We ran r2SCAN on r2SCAN+rVV10 geometries on a surface Ru atom (bonded to H, O and 9 Ru; 1.1 Å below the adsorbate-free surface's top heavy atom; one of 2 alike) beside reacted HBr (split into Br (on Ru) and H (on Ru)) on Ru(0001)-(2×2) with 0.25 ML of O in hcp sites (adsorbate coverage of 0.99 per nm²) (remark: other products may be lower) and found that its Q_Bader of Ru (ground state) is 0.28 e and its final-state Bader charge of Ru, including the core-hole charge is -0.05 e.